crystal  symmetry  case  functional  remark  result
L12 Pd3Sn  Pm-3m  DFT-r2SCAN optimised crystal structure  r²SCAN + Boltzmann transport with a constant relaxation time  this method missed its lab check on Hall coefficients for a constant mean free path  ordinary weak-field Hall coefficient at 295 K (negative if electron-like) 39.1 ×10⁻¹⁰ m³/C
LuB4  P4/mbm  DFT-r2SCAN optimised crystal structure  LAK + Boltzmann transport with a constant mean free path  the same calculation in r2SCAN missed its lab check; so anisotropic that a polycrystal's value can lie far from the mean  ordinary weak-field Hall coefficient at 295 K (negative if electron-like) (field along a) -1.65 ×10⁻¹⁰ m³/C; ordinary weak-field Hall coefficient at 295 K (negative if electron-like) (field along c) -11.0 ×10⁻¹⁰ m³/C; ordinary weak-field Hall coefficient at 295 K (negative if electron-like) (averaged over directions) -4.77 ×10⁻¹⁰ m³/C
LuPtP  P-6m2  DFT-r2SCAN optimised crystal structure  PBEsol + Boltzmann transport with a constant mean free path  the same calculation in r2SCAN missed its lab check; the lattice has imaginary phonons at 295 K in one or more functionals; a component's sign depends on the scattering that is assumed  ordinary weak-field Hall coefficient at 295 K (negative if electron-like) (field along a) 0.009 ×10⁻¹⁰ m³/C; ordinary weak-field Hall coefficient at 295 K (negative if electron-like) (field along c) 9.40 ×10⁻¹⁰ m³/C; ordinary weak-field Hall coefficient at 295 K (negative if electron-like) (averaged over directions) 3.14 ×10⁻¹⁰ m³/C
La2Zn17  R-3m  r2SCAN structure  r²SCAN+SOC + Boltzmann transport with a constant mean free path  the same calculation in r2SCAN missed its lab check  ordinary weak-field Hall coefficient at 295 K (negative if electron-like) (field along a) 2.47 ×10⁻¹⁰ m³/C; ordinary weak-field Hall coefficient at 295 K (negative if electron-like) (field along c) 4.06 ×10⁻¹⁰ m³/C; ordinary weak-field Hall coefficient at 295 K (negative if electron-like) (averaged over directions) 3.00 ×10⁻¹⁰ m³/C